First-principles data

tetragonal Ag3InZr4 (#123) by SevenNet-0 (machine-learned potential) (remark: without LO-TO splitting) -> highest-frequency Γ mode without LO–TO splitting 162 cm^-1
Ba2SrRuS6 (I4/m) by DFT (r2SCAN) -> average DOS within approximately ±0.2 eV of the Fermi level 0.359 states/eV per atom, maximum spin magnetic moment on a single atom 0.000 μ_B
monoclinic B3GaN4 (#6), using the ScB3N4 cell parameters by DFT (r2SCAN) -> nearest-neighbor distance averaged over all atoms 1.562 Å, average nearest-neighbor distance at the 4-coordinate Ga site 1.973 Å
SrCa3Ag (Pm-3m) by BEEF-vdW -> VRH shear modulus G 10.29 GPa, Young's modulus (Voigt–Reuss–Hill average) 26.10 GPa, elastic tensor component C11 40.33 GPa, elastic tensor component C12 8.05 GPa, elastic tensor component C44 7.55 GPa, Voigt-Reuss-Hill Poisson ratio ν_VRH 0.269
trigonal Al2Ga3La (#164) by r2SCAN-L -> heat of formation -0.36 eV/atom
monoclinic HKSn (#11) by DFT (r2SCAN) -> electron effective mass m* 0.16 m₀
monoclinic CaCd2Cs2Te4 (#12) by WC -> V/N 36.9 Å3/atom
tetragonal AuIRb2 (#123) by DFT (r2SCAN) -> directionally averaged hole effective mass (harmonic mean) 0.455 m₀